crystal, space group, method, remark, result
monoclinic MgZn3Sn2O8, "Pm, #6", rigid-ion Morse (force field), doubtful: the cell and its end members may not have kept one structure, energy of mixing from Mg2SnO4 and Zn2SnO4 in the Pbam structure 4.576 meV/atom
LaLuO2Cl2, Imma, HSE06@PBE, -, calculated band gap 6.7 eV